r²SCAN+rVV10 predicts that Mn_4 cluster on the clean NiAl(110) surface (lowest-energy flat-lying configuration) has a minimum intra-cluster Mn-Mn bond length of 2.60 Å, a shortest distance to a surface Ni atom of 2.33 Å, a Bader net charge on the supported cluster (positive = electron-deficient) of 1.07 e, a μ_spin(cluster), Hirshfeld of 9.2 μ_B and a metal–support adhesion energy of the whole cluster, with the free cluster held in its adsorbed shape (positive if bound) of 8.92 eV. RPBE on r²SCAN geometries predicts that one impact of a neutral 25 eV Ar atom on WSe₂ (monolayer) (incident along the normal, aimed at a point 0.1 Å from the highest W atom, on a line that passes 1.84 Å from Se at the top and 1.87 Å from Se at the top, slab at 0 K, at the moment of the greatest force on the projectile) (remark: not checked against measurements; one trajectory, not a mean) has a potential energy relative to the slab at rest and the projectile at infinity of 17.77 eV.